{"compound": "surface-hydroxylated m-ZrO2(-111) (4.5 OH_br/nm²)", "system": "surface Zr atom (bonded to 6 O, and to F of the adsorbate; 1.6 Å below the adsorbate-free surface's top heavy atom) beside intact adsorbed octafluorocyclobutane, surface coverage 0.75 nm⁻²", "method": "PBEsol ΔSCF on r2SCAN+rVV10 geometries", "remark": "its lab check passed, but had no case like this; its calibration, in a metal, may not carry over; less sure for a transition metal in a compound", "core-level Zr 3d5/2 binding energy (from the vacuum level of the adsorbate-free surface, calibrated to one measured line) [eV]": 185.59}